First-principles data

ordered Hf₀.₈₇₅Zr₀.₁₂₅O₂ (space group I4̄m2) by QSGW -> computed VBM–CBM gap 7.71 eV
ScIn₃S₆ (space group R3), start: r²SCAN by GW (G0W0 from r²SCAN) -> computed VBM–CBM gap 2.47 eV
Nd₃BiO₆ (space group R3̄) by r2SCAN (remark: 4f levels left out) -> computed VBM–CBM gap 3.10 eV
AuCd₃ (space group P6₃cm) by r²SCAN+rVV10 -> computed VBM–CBM gap 0.00 eV
Pt₈(SO₄)₇(SeO₄) (space group C2) by HSE06 -> computed VBM–CBM gap 3.72 eV
chalcopyrite CdGeAs₂ by r²SCAN+rVV10 -> computed VBM–CBM gap 0.16 eV; vs measured: band gap 0.53 eV
Cs2AgNbS4 (space group Fddd) by DD-RSH-CAM with spin-orbit coupling -> computed VBM–CBM gap 4.31 eV
Na₃MoN₃ (space group Cc) by HSE06 -> computed VBM–CBM gap 2.52 eV